RPBE predicts that the (001) Mo2Nb3IrTe8 surface (P1) (slab: large) (remark: relaxed again to a volume 11% larger than its try's) has an adsorption energy of H by RPBE of -0.23 eV, an adsorption energy of S by RPBE of -0.88 eV and an adsorption energy of H less that of S by RPBE of 0.65 eV.

r2SCAN meta-GGA gives ScBaKSiO5 (P63/mmc) a volume of 15.1 Å³/atom.